When an unsupported (001) nanosheet comprising 6 cationic layers of orthorhombic Pca21-HfO2 (polar axis c, 1×2 cell, with 2 × (OH⁻ added on the positive face and H⁺ added on the negative face), doped with 1 N for O and 1 F for O per 52 Å² cell, dopants in the outermost cation layer at the polarization's positive face) is calculated with PBEsol on r2SCAN+rVV10 geometries (remark: not checked against measurements; includes a lasting rearrangement of the host; sensitive to the arrangement of H), the change in vacuum-level offset upon doping (positive-polarization face minus negative-polarization face) is -0.25 eV. We ran RPBE on an ordinary Si-Si bond close to the interface of SiO2 with Si0.75Ge0.25(001) coherently strained to Si (1.6 Å into the Si0.75Ge0.25 from interface 1, total charge 0, reaction: Si-Si + HF → Si-F + H-Si) (remark: one path at one site in one model; the products have a lower arrangement; not checked against measurements) and found that its reverse barrier is 1.35 eV and its EFS − EIS is 0.58 eV. When 4H-SiC (P63mc) with Te on 2.08% of the Si sites (1.0×10²¹ cm⁻³) (periodic array of neutral dopants, site beside 4 C (hexagonal), at the undoped r2SCAN lattice, site symmetry 3m, no spin-orbit coupling) is calculated with r2SCAN meta-GGA (remark: not checked against measurements; another form is close in energy, and other methods may prefer it; the conduction band edge is ill-defined), the ΔEC on doping, lowest sublevel of the split edge is -1.088 eV, the spectral weight carried by the lowest level arising from the conduction-band-edge splitting is 11 %, the energy of the second-lowest split conduction-band-edge level in the doped crystal relative to the undoped edge is -0.055 eV, the spectral weight of the second-lowest CBM-derived level is 64 %, the doping-induced conduction band edge shift ΔEc for the third split level from the bottom is 0.039 eV and the spectral weight of the third-lowest level into which the conduction band edge splits is 18 %. When an excess fluorine atom in a-TiN (in one cell, at the most stable site, with nearby atoms Ti 2.06, Ti 2.12, Ti 2.20 Å away, without zero-point energy) is calculated with RPBE on rescaled r2SCAN geometries (remark: not checked against measurements; a learned potential made the glass), the solution energy per atom at the most stable site relative to F2 gas is -3.42 eV.